Calculated properties

HfZr3Si2N8 in Pm
functional: DFT-PBE
remark: doubtful
hole conductivity effective mass (directional harmonic mean): 2.824 m_0

InGaS2 in P-3m1, sheet, 2 layers
functional: r2SCAN+D3(BJ)
hole conductivity effective mass (directional harmonic mean): 6.549 m_0